First-principles data

## α-Al2O3 (space group R-3c), Ga on Al's site next to interstitial O, charge +1, spin 1/2, about C1 symmetry, nucleus: O with 3 Al at 1.87 to 1.99 Å and 1 Ga at 1.90 Å, 2.36 Å from the atom with the most spin
hybrid DFT (HSE06) results
smallest-magnitude principal value of the ¹⁷O hyperfine tensor: -1.69 MHz
intermediate-magnitude principal value of the ¹⁷O hyperfine tensor: -1.73 MHz
¹⁷O principal hyperfine coupling constant (largest in magnitude): -19.4 MHz
core-polarization contribution to the ¹⁷O isotropic hyperfine coupling constant: 4.49 MHz

## alpha-quartz SiO2, gallium–sulfur complex (GaSi–SO), charge +2, spin 1/2, about C1 symmetry, nucleus: O with 2 Si at 1.60 to 1.64 Å, 2.99 Å from the atom with the most spin
hybrid DFT (HSE06) results
smallest-magnitude principal value of the ¹⁷O hyperfine tensor: -8.13 MHz
intermediate-magnitude principal value of the ¹⁷O hyperfine tensor: -8.25 MHz
¹⁷O principal hyperfine coupling constant (largest in magnitude): -14.3 MHz
core-polarization contribution to the ¹⁷O isotropic hyperfine coupling constant: 1.19 MHz

## ordered Hf0.5Zr0.5O2 (space group Pc), carbon–titanium complex (CO–TiHf), polar orthorhombic phase, Hf and Zr in alternate (001) planes, charge +1, spin 1/2, on the O site with 2 Hf and 1 Zr at a mean 2.11 Å, about C1 symmetry, nucleus: O with 1 C at 1.38 Å, 1 Ti at 1.98 Å and 1 Zr at 2.27 Å, 1.38 Å from the atom with the most spin
hybrid DFT (HSE06) results
remark: this charge is never the stable one
smallest-magnitude principal value of the ¹⁷O hyperfine tensor: 7.27 MHz
intermediate-magnitude principal value of the ¹⁷O hyperfine tensor: 10.6 MHz
¹⁷O principal hyperfine coupling constant (largest in magnitude): -70.0 MHz
core-polarization contribution to the ¹⁷O isotropic hyperfine coupling constant: 22.2 MHz

## cubic Y2O3 (space group Ia-3), F on O's site next to a vacancy of O, charge 0, spin 1/2, about C1 symmetry, nucleus: O with 4 Y at 2.21 to 2.29 Å, 4.4 Å from the atom with the most spin
hybrid DFT (HSE06) results
smallest-magnitude principal value of the ¹⁷O hyperfine tensor: -7.08 MHz
intermediate-magnitude principal value of the ¹⁷O hyperfine tensor: -7.23 MHz
¹⁷O principal hyperfine coupling constant (largest in magnitude): -15.4 MHz
core-polarization contribution to the ¹⁷O isotropic hyperfine coupling constant: 1.76 MHz

## monoclinic ZrO2 (space group P21/c), Mg on Zr's site next to a vacancy of O, charge -1, spin 1/2, on the O site with 3 Zr at a mean 2.09 Å, about C1 symmetry, nucleus: O with 2 Zr at 2.00 to 2.03 Å and 1 Mg at 2.13 Å, 3.62 Å from the atom with the most spin
hybrid DFT (HSE06) results
smallest-magnitude principal value of the ¹⁷O hyperfine tensor: -8.96 MHz
intermediate-magnitude principal value of the ¹⁷O hyperfine tensor: -8.99 MHz
¹⁷O principal hyperfine coupling constant (largest in magnitude): -14.4 MHz
core-polarization contribution to the ¹⁷O isotropic hyperfine coupling constant: 1.24 MHz

## monoclinic Ga2O3, molybdenum dopant on a gallium site (MoGa), charge +2, spin 1/2, on the Ga site with 6 O at a mean 2.00 Å, about Cs symmetry, nucleus: O with 1 Mo at 1.91 Å and 2 Ga at 1.93 Å, 1.91 Å from the atom with the most spin
hybrid DFT (HSE06) results
smallest-magnitude principal value of the ¹⁷O hyperfine tensor: 0.47 MHz
intermediate-magnitude principal value of the ¹⁷O hyperfine tensor: 2.33 MHz
¹⁷O principal hyperfine coupling constant (largest in magnitude): 7.35 MHz
core-polarization contribution to the ¹⁷O isotropic hyperfine coupling constant: -3.03 MHz

## monoclinic HfO2 (space group P21/c), Ca on Hf's site next to interstitial Cu, charge 0, spin 1/2, about C1 symmetry, nucleus: O with 1 Cu at 1.93 Å and 3 Hf at 2.14 to 2.21 Å, 1.93 Å from the atom with the most spin
hybrid DFT (HSE06) results
smallest-magnitude principal value of the ¹⁷O hyperfine tensor: -16.9 MHz
intermediate-magnitude principal value of the ¹⁷O hyperfine tensor: -17.0 MHz
¹⁷O principal hyperfine coupling constant (largest in magnitude): -63.6 MHz
core-polarization contribution to the ¹⁷O isotropic hyperfine coupling constant: 12.3 MHz

## zircon-type HfSiO4, titanium–vacancy complex (TiHf–VO), charge -1, spin 1/2, about Cs symmetry, nucleus: O with 1 Si at 1.61 Å, 1 Ti at 2.11 Å and 1 Hf at 2.20 Å, 2.11 Å from the atom with the most spin
hybrid DFT (HSE06) results
smallest-magnitude principal value of the ¹⁷O hyperfine tensor: 1.63 MHz
intermediate-magnitude principal value of the ¹⁷O hyperfine tensor: 6.38 MHz
¹⁷O principal hyperfine coupling constant (largest in magnitude): 7.23 MHz
core-polarization contribution to the ¹⁷O isotropic hyperfine coupling constant: 0.61 MHz